Simulation summary

- BaVNiP$_{2}$ (I-4m2), (100) face, 5.8 Å slab: MACE-MPA-0 (machine-learned potential) (remark: doubtful: the cells may differ in a second way, such as a distortion that only some of them made, so their differences needn't come from the stated change) surface energy 1.22 J/m²
- ScCo$_{2}$Mg (Cmcm): optB88-vdW (remark: doubtful: it includes the strain energy of another functional's geometry) formation energy -0.17 eV per atom